Simulation summary

a-Si:H supercell of composition H12Si108 (hydrogen atomic fraction 10%), one NH3 molecule, most stable site in a single supercell, center 2.73 Å from the nearest unperturbed host atom, shortest guest–host distance d(H–H) = 1.85 Å by rev-vdW-DF2 on r2SCAN+rVV10 geometries (remark: not checked against measurements; a learned potential made the glass; bonds of the glass change) -> solution energy (from the free gas, negative if bound) -1.18 eV
alpha-alumina, point defect C_O, charge +1, spin 1/2, about C1 symmetry, nucleus: Al with 5 O at 1.87 to 2.02 Å and 1 C at 1.94 Å, 1.94 Å from the atom with the most spin by PBEsol on HSE06 geometries (remark: this charge is never the stable one) -> quadrupole coupling eQVzz/h of ²⁷Al -12.2 MHz, net spin on the atom (in its Voronoi cell) 0.001 electrons
Ge(100)-2×1 saturated with one OH and one H per dimer (OH groups aligned on one side of the row), band of the O-H stretch of hydrogen-bonded OH bonded to Ge (one mode per cell) at the reacting site after the step O-H* + Hf(NEtMe)4 → O-Hf(NEtMe)3* + HNEtMe, in-plane cell area of 1.3 nm² by r2SCAN+rVV10 (remark: the product may have lower forms; rough for a hydrogen-bonded group) -> anharmonic wavenumber (Morse estimate) 2955 cm-1
interstitial Na in amorphous Ta4N5, initially placed in the largest voids and relaxed, averaged over sites by r²SCAN (remark: a learned potential made the glass) -> Bader charge of Na (at the easiest hop's saddle) 0.80 e, Bader volume of Na (at the easiest hop's saddle) 6.8 Å³, magnetic moment of Na (at the easiest hop's saddle) 0.0 μB, distance from Na to its nearest atom (at the easiest hop's saddle) 2.08 Å
clean TiN(100) surface, ordered monolayer of the alkyne C6H10 (R-C≡CH → RCC* + ½ H2, R = butyl), molecular coverage 3.2 nm⁻², 2 per periodic cell by optB88-vdW on rev-vdW-DF2 geometries (remark: not checked against measurements; noisy by about 0.05 eV) -> work function of the uncoated surface 3.19 eV
Ti-doped polar orthorhombic Hf0.5Zr0.5O2 (Pca2₁) with Ti on 6.25% of cation sites, film orientation (111), -1% biaxial strain, Hf15Zr15Ti2O64 simulation cell, one quasi-random structure by GGA-PBEsol (remark: not checked against measurements) -> lattice constant a 5.209 Å, lattice constant b 4.995 Å, lattice constant c 5.024 Å
α-cristobalite SiO2(101) surface with 4.9 single silanol groups per nm², band of the Si-O stretch of O bonded to Mo and Si (mixed with the Mo-O stretch of O bonded to Mo and Si; motion of the slab's own bonds; one mode per cell) at the reacting site after the step O-H* + MoOCl4 → O-MoOCl3* + HCl, in-plane cell area of 1.6 nm² by rev-vdW-DF2 (remark: such values missed their lab check in r2SCAN+rVV10; the product may have lower forms) -> harmonic wavenumber 935 cm-1
free pair of neutral indium and cesium atoms, lowest state found, E(AB) − E(A) − E(B) by scalar-relativistic r2SCAN (remark: not checked against measurements) -> interaction energy (0.8 Å apart) 760.2 eV, interaction energy (0.9 Å apart) 483.7 eV, interaction energy (1 Å apart) 308.3 eV, interaction energy (1.1 Å apart) 200.4 eV, interaction energy (1.2 Å apart) 133.6 eV, interaction energy (1.3 Å apart) 91.22 eV
hexagonal silicon carbide (SiC) (P6_3mc, #186), substitutional B on the Si site at the C core of the basal 90° Shockley partial dislocation, 4H polytype, Burgers vector 1/3⟨1-100⟩, line along ⟨11-20⟩, glide plane (0001), core structure: glide set, with the double-period reconstruction, one defect per 12.3 Å of line by HSE06 on r2SCAN geometries (remark: the same calculation in r2SCAN missed its lab check in Si) -> binding energy to the dislocation (positive if they attract, charge -1) 0.45 eV, binding energy to the dislocation (positive if they attract, charge 0) 1.57 eV
orthorhombic SrPtIn4 (Cmcm, #63), r2SCAN cell and atomic positions, with b > c > a by r2SCAN + SOC + Boltzmann transport with a constant mean free path (remark: the same calculation in r2SCAN missed its lab check; a component's sign depends on the scattering that is assumed) -> ordinary weak-field Hall coefficient at 295 K (negative if electron-like) (field along a) -0.624 ×10⁻¹⁰ m³/C, ordinary weak-field Hall coefficient at 295 K (negative if electron-like) (field along b) -0.036 ×10⁻¹⁰ m³/C, ordinary weak-field Hall coefficient at 295 K (negative if electron-like) (field along c) 2.00 ×10⁻¹⁰ m³/C, ordinary weak-field Hall coefficient at 295 K (negative if electron-like) (averaged over directions) 0.446 ×10⁻¹⁰ m³/C
gas-phase dissociative electron attachment e⁻ + BMe → B⁻ + CH3 by PBE0-D3(BJ)//ωB97X-D3(BJ) (remark: not checked against measurements) -> thermochemical threshold energy at 0 K 3.45 eV
interstitial B atom beneath the TaSi2(10-12) surface with Si termination, B coverage of 1.0 atoms/nm², most favorable site at most 2.15 Å beneath the surface by RPBE on rescaled rev-vdW-DF2 geometries (remark: the same calculation in rev-vdW-DF2 missed its lab check on pure metals) -> absorption energy (B taken from gaseous BH3 minus 3/2 H2, negative if exothermic) -0.40 eV, energy relative to B on the surface 0.32 eV
w-GaN:Er with Er at 8.33% of cation sites, stress-free, one Ga44Er4N48 SQS, homogeneous ferroelectric reversal along the path through the layered-hexagonal nonpolar reference by r2SCAN+rVV10 -> mean travel of the anions relative to the cations 1.259 Å, effective charge of an anion over its travel -2.98 e
F-covered Si(001)-2×1, reaction H2(g) + F* → H* + HF(g) (exchange with a surface group; the two bonds swap partners) at a surface Si atom, 2.36 nm² cell by r2SCAN+rVV10 (remark: not checked against measurements) -> adsorption energy before reaction (negative if bound) -0.07 eV, reaction energy (from the separated reactants to the separated products) 0.93 eV, reaction energy (from the separated reactants to the adsorbed products, before desorption) 0.54 eV, desorption energy of the gaseous product 0.40 eV
AlH(CH3)2Cl* → AlH(CH3)Cl* + CH3* on Al-terminated θ-CuAl2(001) by rev-vdW-DF2 (remark: this method puts whole depositions too far uphill; an adsorbate has partly split) -> reaction energy (each species adsorbed separately) -0.12 eV
SrCuP (P63/mmc), r2SCAN structure by r2SCAN + SOC (remark: its Fermi surface is small, so slight doping could change this greatly; it has a gap, or nearly one, in some functional, so may be no metal) -> mean Fermi velocity 2.89 ×10⁵ m/s
bixbyite indium oxide (Ia-3, #206), point defect Zn_In, charge 0, spin 1/2, on the In site with 6 O at a mean 2.19 Å, about C2 symmetry, nucleus: In with 6 O at 2.12 to 2.42 Å, 2.42 Å from the atom with the most spin, mean of 2 alike by r2SCAN on HSE06 geometries (remark: a lower, rearranged state exists; the isotropic part lacks core polarization) -> isotropic ¹¹⁵In hyperfine coupling a -138 MHz, axial ¹¹⁵In hyperfine coupling b (A∥ = a + 2b) 1.60 MHz
amorphous InGaZnO4 quenched at 270 K/ps, Zn atom (bonded to 4 O; 3.09 Å from the defect) at an O vacancy holding two H (charge 0; as two H on metals; the missing O was bonded to 3 Zn; nearest metals Zn at 1.6 Å, Zn at 2.1 Å, Zn at 2.3 Å, Zn at 3.1 Å and In at 3.7 Å) by HSE06 on r2SCAN geometries (remark: such values missed their lab check; a learned potential made the glass) -> quadrupole coupling C_Q of ⁶⁷Zn 17.6 MHz
gas-phase negative ion formation via e⁻ + MoOClBr → MoOCl⁻ + Br by r2SCAN-D4//ωB97X-D3(BJ) (remark: not checked against measurements; a ground state's spin is unsure) -> thermochemical threshold energy at 0 K 2.60 eV
tetragonal Hf3Te2 (I4/mmm, #139), r2SCAN-optimized geometry by LAK + Boltzmann transport with a constant relaxation time (remark: the same calculation in r2SCAN missed its lab check on Hall coefficients for a constant mean free path; without dispersion, so weakly bound layers or chains may lie too far apart; so anisotropic that a polycrystal's value can lie far from the mean) -> ordinary weak-field Hall coefficient at 295 K (negative if electron-like) (field along a) 7.82 ×10⁻¹⁰ m³/C, ordinary weak-field Hall coefficient at 295 K (negative if electron-like) (field along c) -2.97 ×10⁻¹⁰ m³/C, ordinary weak-field Hall coefficient at 295 K (negative if electron-like) (averaged over directions) 4.22 ×10⁻¹⁰ m³/C
monoclinic gallium oxide, N_O-Cl_O pair, lowest-energy configuration for each charge state by HSE (remark: not checked against measurements) -> relaxation volume (charge 0) 12.4 Å³, slope of the formation energy with tensile biaxial strain in the (001) plane (charge 0) -158 meV/%, slope of the formation energy with tensile strain under uniaxial stress along [100] (charge 0) -40 meV/%
In2Se3 monolayer (α-In2Se3 type), uniform polarization reversal at fixed lattice by r2SCAN+rVV10 (remark: not checked against measurements) -> switching barrier 36.13 meV per 5-atom cell
gas-phase dissociative electron attachment e⁻ + Zr(OtBu) → Zr + OtBu⁻ by PBE0-D3(BJ)//ωB97X-D3(BJ) (remark: not checked against measurements; an atom's spin-orbit lowering may be too small) -> thermochemical threshold energy at 0 K 3.20 eV
polar orthorhombic HfO2 doped with 6.25% Ce (cation-site basis), dopant-ordered by filling adjacent cation planes perpendicular to the Pca2_1 c axis in turn, at zero stress, Hf30Ce2O64 supercell without domain walls, tensor axes: 1 long axis, 3 along P (P = 0 in fluorite) by HSE (remark: not checked against measurements) -> elastic constant C44 96 GPa, elastic constant C55 85 GPa, elastic constant C66 128 GPa
tetragonal P42/nmc HfO2 co-doped with Al on 6.25% of cation sites and F on 3.12% of anion sites, fully relaxed Hf30Al2O62F2 supercell, one special quasi-random structure by r2SCAN+rVV10 (remark: the cell is held, and may deform if free) -> effective polar phonon frequency 159 cm-1
MFM capacitor at V = 0 (film: Pca21 Hf0.5Zr0.5O2 (111), both electrodes: Ru (0001)), 6 cation planes thick, ordered alloy, hcp Ru strained to fit the film, abrupt single-domain model, polarization counted from cubic fluorite, with 1 O added for each outermost cation at its top interface, polarized away from the top interface by r2SCAN+rVV10 (remark: the same calculation in HSE06 missed its lab check) -> electron barrier (interface that the polarization points away from) 2.65 eV, electron barrier (interface that the polarization points toward) 2.05 eV, hole barrier (interface that the polarization points away from) 1.87 eV, hole barrier (interface that the polarization points toward) 2.47 eV
amorphous multicomponent oxide with In, Ga and Zn cations in a mole ratio of 3:1:2, Ga atom (bonded to 4 O; to 5 O without the defect; 2.40 Å from the defect) at an O vacancy (charge +2; the missing O was bonded to 2 In, 1 Ga and 1 Zn; nearest metals In at 2.1 Å, In at 2.3 Å, Ga at 2.4 Å, Zn at 2.9 Å and Ga at 3.3 Å) by r²SCAN (remark: not checked against measurements; a learned potential made the glass; includes a lasting rearrangement of the glass; without the cell's charged background, about 0.2 eV higher per unit of positive charge; with the core hole its sign may differ) -> initial-state Ga 1s binding-energy shift (relative to its element's mean in the defect-free film) 0.15 eV, initial-state Ga 1s binding-energy shift (relative to the same atom without the defect) 0.03 eV
a-HfO2 between two Ti3AlC(001) contacts, Hf atom (bonded to 6 O at 2.05 to 2.76 Å and 1 Al at 2.97 Å; 2.4 Å into the amorphous HfO2 from the electrode's outer plane) in a stack by LAK ΔSCF on r2SCAN geometries (remark: atoms' shifts narrowly missed their lab check; one small model of the interface; the stack's own moments are left out; a final state screened by an electron from the metal, up to 1 eV under the poorly screened one; the oxide's binding energies are probably too high) -> difference of the Hf 4f binding energy from that of gaseous HfF4 (the solid's counted from the Fermi level, and the gas's from the vacuum level) -9.07 eV
gas-phase reaction Ta(NEt)(OtBu)3 → Ta(NEt)(OtBu)2 + OtBu by a collision-limit estimate on PBE0-D3(BJ) (remark: not checked against measurements) -> log10 of an upper bound on the high-pressure rate constant in s⁻¹ (200 °C) -31.0, log10 of an upper bound on the high-pressure rate constant in s⁻¹ (300 °C) -21.9, log10 of an upper bound on the high-pressure rate constant in s⁻¹ (400 °C) -15.5
bare (111) face of platinum, bis(cyclopentadienyl)dihydridomolybdenum adsorbed, A = 1.07 nm² per cell by transition-state theory on optB88-vdW//r2SCAN+rVV10 (remark: not checked against measurements; its electronic state is in doubt; the adsorbed molecule has a nearly broken bond) -> Arrhenius activation energy of molecular desorption (250 °C) 2.75 eV, log10 of the rate constant of molecular desorption in s⁻¹ (150 °C) -13.7, log10 of the rate constant of molecular desorption in s⁻¹ (250 °C) -7.4, log10 of the rate constant of molecular desorption in s⁻¹ (350 °C) -3.2, log10 of the rate constant of molecular desorption in s⁻¹ (450 °C) -0.2
amorphous multicomponent oxide with In, Ga and Zn cations in a mole ratio of 4:1:1, O atom (bonded to 3 In; 2.46 Å from the defect) at an O vacancy holding two H (charge +2; as one H on metal and a hydroxyl; the missing O was bonded to 4 In; nearest metals In at 2.1 Å, In at 2.2 Å, In at 2.3 Å, In at 2.7 Å and In at 3.6 Å) by HSE06 on r2SCAN geometries (remark: such values missed their lab check; a learned potential made the glass; includes a lasting rearrangement of the glass) -> quadrupole coupling C_Q of ¹⁷O 5.78 MHz
a regular Hf-O bond near the interface of amorphous HfO2 on amorphous SiO2, 2.1 Å into the amorphous HfO2 from interface 1, total charge 0, reaction: Hf-O + H2 → Hf-H + H-O by HSE (remark: one path at one site in one model; not checked against measurements) -> energy of the initial state relative to the neutral site alone and H2 in the gas 0.42 eV, energy of the transition state relative to the neutral site alone and H2 in the gas 2.29 eV, energy of the final state relative to the neutral site alone and H2 in the gas 1.99 eV